crystal & space group & system & method & remark & result \\
\hline
LiRhF6 & R-3 & - & r2SCAN & - & near-Fermi-level density of states (DOS, window half-width ≈ 0.2 eV) 0.768 states/eV per atom; spin polarization near the Fermi level -100 %; highest spin magnetic moment among all atomic sites 1.241 μ_B \\
LaHf2Zr & Pmm2 & - & PET-OMat-S (machine-learned potential) & - & heat of formation 0.2 eV/atom \\
KInTe2 & I4/mcm & +4.5% biaxial strain in the (110) plane, other dimensions held & HSE06@PBE & - & calculated Eg^dir 1.968 eV \\
SnCdO2 & P4mm & - & rVV10 & - & mean atomic volume 18 Å3/atom \\
W2Mo & Fmmm & +3% [100] uniaxial strain & PBEsol & - & calculated bandgap energy 0.0 eV \\
B20 nickel monosilicide & P2_13 & +3.6% [111] uniaxial strain & PBE & - & near-Fermi-level density of states (DOS, window half-width ≈ 0.2 eV) 0.368 states/eV per atom \\
BeMg3O4 & P3m1 & - & MACE-MPA-0+D3(BJ) (machine-learned potential) & without LO-TO splitting & maximum zone-center phonon frequency (no LO-TO splitting) 916 cm⁻¹ \\
SbTe & P6_3/mmc & relaxed from the NiAs structure type & LDA (VWN) & - & near-Fermi-level density of states (DOS, window half-width ≈ 0.2 eV) 0.537 states/eV per atom; mean Fermi velocity ⟨vF⟩ 9.121 10⁵ m/s \\
CuBiSbCl & P3m1 & at 2 GPa & GLLB-SC & doubtful & electron band mass 0.47 m₀ \\
wurtzite gallium(III) antimonide & P6_3mc & at a pressure of 4 GPa & PET-MAD-S 1.6 (machine-learned potential) & - & mean atomic volume 27 Å3/atom \\
Al4PAs2Sb & Pmm2 & +1% biaxial strain parallel to (001) & PBEsol & - & mean atomic volume 24 Å3/atom \\
Li2HfMoO4 & P-6m2 & - & PBE & - & heat of formation -2.1 eV/atom \\
In3GaSe3S & P3m1 & +2.25% biaxial strain parallel to (0001) & PBE+D3(BJ) & - & mean atomic volume 28 Å3/atom \\
ScAl2N3 & P6_3mc & +1.12% shear deformation between [1-100] and [11-20] & PBEsol & - & softest optical mode frequency at q = 0 (negative if unstable) 75.37 cm⁻¹; orientationally averaged electronic relative permittivity εr,∞ 5.550; static refractive index n(0) averaged over directions 2.356 \\
Ru4IrCu3Al6 & Amm2 & +1% biaxial strain parallel to (001) & r2SCAN & - & longest Al–X distance (X = first-shell neighbor) 3.203 Å; strain along the (001) plane normal -0.757 % \\
Sn2ZrTiO6 & Pmm2 & +1.5% [010] uniaxial strain & r2SCAN & - & calculated bandgap energy 1.8 eV \\
ordered AlP0.5As0.5 & R3m & -2.4% biaxial strain parallel to (0001) & LDA & - & elastic strain energy 14.23 meV per atom; average in-plane normal stress (+ tensile, − compressive) -4.601 GPa \\
SnSb2Te4 & - & 2D sheet, uniaxially strained in-plane by +1.5%, normal to a shortest lattice vector & PBE0@PBE & - & electron affinity (EA) 3.9 eV \\
BFN & P4/mmm & ferromagnetic configuration & r2SCAN & - & calculated bandgap energy 0.0 eV \\
Al3B2P3Sb2 & R3m & at a pressure of 4 GPa & PET-MAD-S 1.6 (machine-learned potential) & - & mean atomic volume 19 Å3/atom \\
InAlAsSb & P3m1 & - & HSE06 & - & calculated bandgap energy 0.5 eV \\
stannic bromide & P2_1/c & - & LAK & - & electron band mass 0.67 m₀ \\
LaMnZn2 & P4/mmm & -0.75% biaxial strain in the (001) plane & PBEsol & - & mean atomic volume 18 Å3/atom \\
ordered Mg0.4Cd0.6O & R3m & - & PBEsol & - & hole conductivity effective mass (directional harmonic mean) 0.452 m₀ \\